{"formula": "monoclinic Ga2Si2O7", "sg": "P2_1/c, No. 14", "xc": "HSE06", "lattice constant a [Å]": 4.745, "b-axis lattice constant [Å]": 9.423, "lattice constant c [Å]": 5.562}
{"formula": "tetragonal HfNi4Si2", "sg": "P4_2/mnm, No. 136", "case": "neutral vacant nickel site, 28-atom supercell, referenced to the pure elements", "xc": "r2SCAN", "E_f [eV]": 1.82}
{"formula": "Ta3Al", "sg": "Cmcm", "case": "(010) surface, 4.7 Å film", "xc": "r²SCAN+rVV10+SOC", "remark": "doubtful: it includes the strain energy of another functional's geometry", "surface energy γ [J m-2]": 2.72}
{"formula": "monoclinic PbCd3S4", "sg": "Cm, No. 8", "xc": "HISS+SOC", "calculated lowest direct bandgap [eV]": 2.910}
{"formula": "monoclinic In8SeS7", "sg": "Pm, No. 6", "case": "bromine-for-sulfur substitution (site 1 of 7), 1 out of 14", "xc": "PET-MAD-S 1.6+D3(BJ) (machine-learned potential)", "substitution energy E_sub [eV]": 0.24}
{"formula": "TaIr2Cu", "sg": "I4/mmm", "xc": "HISS", "density of states within about 0.4 eV of the Fermi energy [states/eV per atom]": 0.322}
{"formula": "orthorhombic BaNiSi", "sg": "Cmce, No. 64", "case": "(001) surface, thickness t = 3.8 Å", "xc": "BEEF-vdW", "valence band maximum below the vacuum level [eV]": 4.44}
{"formula": "alpha-SrSiO3", "sg": "C2/c, No. 15", "case": "bromine-for-oxygen substitution (site 4 of 5), 1 out of 18", "xc": "r²SCAN+D3(BJ)", "cell spin magnetic moment [Bohr magnetons]": 1, "largest on-site spin moment [Bohr magnetons]": 0.125}
{"formula": "tetragonal Mn3Ir2Pt10Ga", "sg": "P4mm, No. 99", "case": "mid pair", "xc": "r2SCAN", "lattice constant a [Å]": 3.880, "lattice constant c [Å]": 15.68, "d_min(Ir–Ir) [Å]": 3.913}
{"formula": "AgCd2AlO4", "sg": "I-42m", "xc": "SG4", "density of states within about 0.2 eV of the Fermi energy [states/eV per atom]": 0.189}
{"formula": "tetragonal In3Al2N5", "sg": "I-4m2, No. 119", "xc": "r2SCAN", "lattice constant a [Å]": 3.338, "lattice constant c [Å]": 23.89}
{"formula": "tetragonal Nb2Pd", "sg": "P4/nmm, No. 129", "case": "hafnium-for-niobium substitution (next to 13 Nb and 1 Pd), 1 out of 16", "xc": "r²SCAN+SOC", "density of states within about 0.4 eV of the Fermi energy [states/eV per atom]": 0.833}
{"formula": "LaZnIn", "sg": "P63mc", "case": "Hg substituting for In, 1 in 8", "xc": "r²SCAN+SOC", "remark": "doubtful: it includes the strain energy of another functional's geometry", "substitution energy E_sub [eV]": 0.26}
{"formula": "InNbO3", "case": "2D sheet", "xc": "HISS", "calculated largest energy gap near the Fermi level [eV]": 3.561, "calculated energy separation between the highest filled and lowest empty states [eV]": 3.561}
{"formula": "monoclinic Ag2CuIn4", "sg": "C2/m, No. 12", "case": "(110) surface, thickness t = 8.1 Å", "xc": "r2SCAN", "density of states within about 0.2 eV of the Fermi energy [states/eV per atom]": 0.469}
{"formula": "Ni2Al5", "case": "thin (001)-oriented layer, t ≈ 10 Å, outermost Al atoms replaced with Ti", "xc": "PBEsol", "density of states within about 0.2 eV of the Fermi energy [states/eV per atom]": 0.602}
{"formula": "monoclinic Ti5ZnAl2", "sg": "C2/m, No. 12", "xc": "vdW-DF2", "density of states within about 0.4 eV of the Fermi energy [states/eV per atom]": 1.012}
{"formula": "hexagonal ScAg3Zn2", "sg": "P6_3/mmc, No. 194", "case": "tungsten-for-scandium substitution, 1 out of 6", "xc": "HSE06", "density of states within about 0.4 eV of the Fermi energy [states/eV per atom]": 0.409}
{"formula": "rhombohedral Y2Se3", "sg": "R-3c, No. 167", "observed": "Y2Se3 (Fddd): density 5.13 g/cm³", "xc": "HSE06", "lattice constant a [Å]": 7.169, "lattice constant c [Å]": 19.34, "calculated density [g/cc]": 4.800, "⟨dNN⟩ [Å]": 2.829, "shortest interatomic distance d_min [Å]": 2.829}
{"formula": "orthorhombic SrCuBiS3", "sg": "Cmcm, No. 63", "case": "neutral vacant bismuth site, supercell of 36 atoms", "xc": "DD-r²SCANH", "calculated largest energy gap near the Fermi level [eV]": 1.546, "calculated energy separation between the highest filled and lowest empty states [eV]": 0.557, "cell spin magnetic moment [Bohr magnetons]": 3, "largest on-site spin moment [Bohr magnetons]": 0.332}
{"formula": "D019 MoCo3", "sg": "P63/mmc", "case": "W substituting for Mo, 16.7% W", "xc": "r2SCAN", "density of states within about 0.4 eV of the Fermi energy [states/eV per atom]": 0.692, "degree of spin polarisation around EF [%]": 0.65, "cell spin magnetic moment [Bohr magnetons]": 11.55, "largest on-site spin moment [Bohr magnetons]": 0.831}
{"formula": "monoclinic Ti2Pt3Zn", "sg": "C2/m, No. 12", "xc": "PBEsol", "wavenumber of the lowest-lying optical phonon at the Brillouin zone centre (negative if imaginary) [cm-1]": 61.21}
{"formula": "tetragonal RuIr5", "sg": "P4/mmm, No. 123", "xc": "HSE06", "remark": "doubtful: it includes the strain energy of another functional's geometry", "ΔHf [eV atom⁻¹]": -0.01}
{"formula": "antiperovskite PdCu3N", "case": "platinum-for-palladium substitution, 1 out of 8", "xc": "BEEF-vdW", "density of states within about 0.4 eV of the Fermi energy [states/eV per atom]": 0.150}
{"formula": "orthorhombic La2Rh3PdGa4", "sg": "C222, No. 21", "xc": "mBEEF", "density of states within about 0.4 eV of the Fermi energy [states/eV per atom]": 0.595}
{"formula": "rhombohedral RbBiF6", "sg": "R-3, No. 148", "case": "(11-20) surface, thickness t = 7.8 Å", "xc": "r2SCAN", "surface energy γ [J m-2]": 0.12}
{"formula": "orthorhombic Mg5SSe4", "sg": "Immm, No. 71", "case": "antimony-for-sulfur substitution, 1 out of 7", "xc": "DD-RSH-CAM", "remark": "doubtful", "calculated largest energy gap near the Fermi level [eV]": 1.355}
{"formula": "CsV2S2O", "sg": "P4/mmm", "case": "Mn substituting for V, 1 in 8", "xc": "r2SCAN", "lattice constant a [Å]": 3.981, "lattice constant c [Å]": 7.591, "⟨dNN⟩ (dopant site, 2-fold coordination) [Å]": 2.049, "per-atom volume change ΔV/V0 [%]": 0.832}
{"formula": "monoclinic Hf5S6Se2Te2", "sg": "Cm, No. 8", "case": "lutetium-for-hafnium substitution (next to 4 S, 1 Se and 1 Te), 1 out of 10", "xc": "rVV10", "remark": "doubtful: it relaxed to a cell whose proportions differ from the given one's by over 8%", "density of states within about 0.4 eV of the Fermi energy [states/eV per atom]": 0.115}
{"formula": "Sr5Ga2Al3Sn", "sg": "P-6m2", "case": "Si substituting for Ga, 1 in 6", "xc": "SevenNet-0 (machine-learned potential)", "substitution energy E_sub [eV]": 0.10}
{"formula": "orthorhombic ScTi3", "sg": "Pmmn, No. 59", "case": "(001) surface, thickness t = 15.7 Å", "xc": "r2SCAN", "surface energy γ [J m-2]": 1.72}
{"formula": "rhombohedral Al3B2N5", "sg": "R3m, No. 160", "case": "neutral vacant nitrogen site (site 2 of 5), supercell of 40 atoms", "xc": "HSE06", "calculated largest energy gap near the Fermi level [eV]": 1.080, "calculated energy separation between the highest filled and lowest empty states [eV]": 0.000}